According to HSE06@PBE, SrSnO₂ (space group P4mm, #99) has a calculated smallest direct gap of 1.899 eV.